| Formula | System | Method | Remark | Lower limit of the common logarithm of the Ru(0001)-to-SiO2 uptake-rate ratio at 250 °C | Lower limit of the common logarithm of the Ru(0001)-to-SiO2 uptake-rate ratio at 350 °C | Upper bound on log10 of the uptake-rate ratio, Ru(0001) to SiO2, at 250 °C | Upper bound on log10 of the uptake-rate ratio, Ru(0001) to SiO2, at 350 °C |
|---|---|---|---|---|---|---|---|
| bare Ru(0001) versus amorphous SiO2 with 4.1 OH per nm² | initial uptake of tricarbonyl(trimethylenemethane)ruthenium after the inhibitor trimethoxy(propyl)silane (100 Pa; a layer with a one-molecule gap in each cell wherever it stays), precursor at 10 Pa | transition-state theory on r²SCAN+rVV10 (no better than guessing on published processes) | this method missed its lab check on sticking probabilities; first steps on ideal surfaces, not a film's selectivity; one patch of a glass that a learned potential made; the limits are for a further step that takes 1 s or no time; the reference surface relaxed to a lower form; the slab has a lower form; this approach missed its lab check on selectivity; uptake on Ru(0001) may be too high | 7.3 | 7.0 | 8.8 | 10.3 |